r2SCAN+U predicts that BaV(PO4)2 (C2/m) has an EFG tensor eigenvalue Vzz for Ba of -11.5 ×10²¹ V/m², a quadrupole asymmetry parameter for barium of 0.13, an absolute value of the nuclear quadrupole coupling constant of barium of 65.7 MHz, a highest nuclear quadrupole resonance frequency of barium of 32.9 MHz, an EFG tensor eigenvalue Vzz for V of 6.05 ×10²¹ V/m² and a quadrupole asymmetry parameter for vanadium of 1.